Task: estimate the MACE-MPA-0 (machine-learned potential) result for Hf3Nb5N8 in No. 42 (-3% biaxial strain parallel to (001)).
Answer: volume 10.7 A^3/atom

Task: estimate the GGA-PBE result for ordered PbSi1.5Ge2.5 in No. 160.
Answer: average DOS within approximately ±0.2 eV of the Fermi level 0.142 states/eV per atom

Q: What does GGA-PBEsol give for Rb2MgZnF6 in No. 123 (+1.5% biaxial strain parallel to (001))?
A: The lattice strain Δd/d_0 of the (001) planes is -1.124 %.

Q: What does SCAN give for barium metastannate in No. 87 (at the lattice parameters of BaTiO3)?
A: The electron effective mass m* is 0.37 m₀.
Measurements on BaSnO3 (cubic perovskite, Pm-3m) find an electron mass of 0.36 m_e (film, 7.6e+20 carriers per cm³, degenerate n-type).

Q: What does PET-OMat-S (machine-learned potential) give for Fe2PtNi in No. 65?
A: The bulk modulus B is 181 GPa.

Task: estimate the LAK result for NbZr2O6 in No. 139.
Answer: average DOS within approximately ±0.2 eV of the Fermi level 0.533 states/eV per atom

Task: estimate the SevenNet-0 (machine-learned potential) result for Pb3ZrSn2O9 in No. 65.
Answer: lowest zone-center optical phonon frequency (negative if imaginary) -137.6 cm-1

Q: What does PET-OMAD-S+D3(BJ) (machine-learned potential) give for BaCaTi2O6 in No. 225 (at the lattice parameters of BaSrTi2O6)?
A: The lowest zone-center optical phonon frequency (negative if imaginary) is -135.9 cm-1.

Task: estimate the GGA-PBEsol result for Ni4AgPdSn2 in No. 160.
Answer: average DOS within approximately ±0.2 eV of the Fermi level 0.622 states/eV per atom

Q: What does r2SCAN meta-GGA give for dicesium sodium yttrium hexachloride in No. 123 (under 8 GPa)?
A: The electron effective mass m* is 0.97 m₀.

Task: estimate the GGA-PBEsol result for Hf2Ti2C3N in No. 166 (+2% biaxial strain parallel to (0001)).
Answer: average DOS within approximately ±0.2 eV of the Fermi level 0.154 states/eV per atom, total energy per atom referenced to zero strain 15.17 meV per atom and mean in-plane normal stress in the tension-positive convention 10.93 GPa

Q: What does GGA-PBEsol give for LaGdB12 in No. 225 (uniaxially strained by +1% along [110])?
A: The mass density is 5.069 g/cm³, the avg. NN distance r_NN is 1.836 Å, the smallest first-neighbour distance of boron is 1.637 Å, the first-shell B bond distance (max.) is 1.754 Å and the average strain perpendicular to the loading direction is -0.285 %.